Compound; Space group; System; Method; Work function [eV]
Y₂Pd₅Si₂; P4/mmm; (101) face, terminated by a half-occupied layer of YPd over Pd; r²SCAN; 3.58
Ba₆IrO₂; C2/c; (310) face, terminated by Ba over Ba, O, Ba, O, a half-occupied layer of Ba and 2 Ba; r²SCAN+rVV10; 2.27